{"compound": "BBrO3Sn2", "space_group": "P321, trigonal", "method": "LAK", "formation energy [eV atom⁻¹]": -1.82}
{"compound": "Ag3W5", "space_group": "Cmm2, orthorhombic", "method": "PET-OMat-S (machine-learned potential)", "formation energy [eV atom⁻¹]": 0.34}
{"compound": "La5RuSe4", "space_group": "I4/m, tetragonal", "method": "rMS-RPBEl", "remark": "doubtful: it includes the strain energy of another functional's geometry", "formation energy [eV atom⁻¹]": -1.59}
{"compound": "Au5Co4In", "space_group": "P4/mmm, tetragonal", "method": "PBEsol", "formation energy [eV atom⁻¹]": 0.24}